ScCo2NiC (P4/mmm) | r²SCAN | Sc magnetic moment: -0.22 μ_B | Co magnetic moment: 1.47 μ_B | Ni magnetic moment: 0.48 μ_B | C magnetic moment: 0.12 μ_B
Pd₄Sr₂Si₃ (Cmce) | HSE | calculated band-gap energy: 0.00 eV